Simulation summary

Crystal; Symmetry; Method; Remark; ΔH_f [eV/atom]
Ga2Al2PSb3; Amm2; HSE06 hybrid DFT; doubtful: it includes the strain energy of another functional's geometry; -0.30
Li2RuIn; F-43m; rSCAN; -; -0.04
Sc2RuIn; P4/mmm, No. 123; HSE06 hybrid DFT; -; -0.73
Ca3Nb2O8; R-3m, No. 166; MACE-MPA-0 (machine-learned potential); -; -2.97
La3Y2LuSb3P3; Cm, No. 8; optB88-vdW; doubtful: it includes the strain energy of another functional's geometry; -1.42
Sn2GeSi5; P3m1; DFT-LDA; -; 0.15
Y2HfN3; P-3m1; WC; doubtful: it includes the strain energy of another functional's geometry; -2.17
Ta4ZnAlN2; P-6m2, No. 187; GGA-PBEsol; -; -0.66
RbSnSb; R3m; r2SCAN meta-GGA; -; -0.43
In2GaAl2P5; R3m; r2SCAN meta-GGA; -; -0.52
Sb4Si3GeS4; I-42m, No. 121; rVV10; -; 0.17
MgCu2Ga; Fm-3m; r2SCAN meta-GGA; -; -0.15
BaSc2O2; I4/mmm, No. 139; GGA-PBEsol; -; -2.29
Ti5MoCN5; P3m1, No. 156; DFT-LDA; doubtful: it includes the strain energy of another functional's geometry; -1.70
CsLiSO4; F-43m, No. 216; HSE06 hybrid DFT; -; -2.04
LiBS2; I-42d, No. 122; GGA-PBEsol; -; -0.86
Sr2RuHgO6; C2/m, No. 12; r2SCAN meta-GGA; -; -1.75
Mg4ZnCd3Al4; P-43m, No. 215; MS-PBEl; -; 0.07
TiCu3; Pm-3m, No. 221; GGA-PBEsol; -; 0.12
Mo2IrNi; Pmmm, No. 47; GGA-PBEsol; -; -0.16
TiZnRhGa; I-4m2, No. 119; r2SCAN+SOC; -; -0.57
AgAlSiS4; I-4, No. 82; MACE-MPA-0 (machine-learned potential); -; -0.71
LaAg4Zn2; I4/mmm; GGA-PBEsol; -; -0.21
CaLa2Zn3; P4/mmm, No. 123; GGA-PBEsol; -; -0.25